Calculated properties

Within optPBE-vdW, the (100) RbLi2F3 surface [I4/mmm, no. 139] (9.6 Å film) is found to have an electron affinity of 1.71 eV.
the (11-20) KIrF6 surface [R-3m, no. 166] (7.6 Å film) was studied in HISS, where its electron affinity equals 6.63 eV.
Within sX-LDA, a sheet of Bi2Sb2STe5 [P2/m] (1 layer) is found to have an electron affinity of 4.74 eV.
Within PBEsol, Sn substituting for Ga in a sheet of GaSF (1 in 12) (remark: doubtful) is found to have an electron affinity of 5.90 eV.
The (010) surface of Ga3AlBAs5 [Cm] (5.8 Å film) was studied in sX-LDA, where its electron affinity equals 5.09 eV.
Within r2SCAN, the (010) Fe2P2O7 surface [C2/m, no. 12] (8.0 Å film) is found to have an electron affinity of 3.57 eV.
Within LDA, the (100) Cs5F4Cl surface [C2/m, no. 12] (12.5 Å film) is found to have an electron affinity of 0.87 eV.
the (010) CsGaCl3 surface [P-1, no. 2] (13.3 Å film) was studied in HSE06, where its electron affinity equals 1.50 eV.
the (010) ZnSnAsSb surface [Cc, no. 9] (8.6 Å film) was studied in HISS+SOC, where its electron affinity equals 4.27 eV.
The (100) surface of CdHg4Te5 [Imm2] (9.2 Å film) was studied in HSE06, where its electron affinity equals 4.00 eV.
Within HSEsol, a neutral O vacancy (next to 1 Mg and 2 Si) in a sheet of MgSnSi2O6 (30-atom cell) (remark: doubtful) is found to have an electron affinity of 0.73 eV.
The (100) surface of CsLiCdTe2 [I-4m2] (4.6 Å film) was studied in N12-SX, where its electron affinity equals 2.07 eV.
The (11-20) surface of Mg2Cd3S4Se [R3m] (6.2 Å film) was studied in LDA, where its electron affinity equals 3.77 eV.
Within mTASK, the (010) GeSi5 surface [P2/c, no. 13] (10.9 Å film, hydrogen-capped) (remark: doubtful: the cell's symmetry or starting geometry may have kept it from a lower structure) is found to have an electron affinity of 3.09 eV.
Within HSE06, the (11-20) surface of Si4CGe3 [P3m1] (9.2 Å film) is found to have an electron affinity of 4.39 eV.
Within LDA, the (001) surface of KICl2 [C2/c] (4.3 Å film) is found to have an electron affinity of 3.83 eV.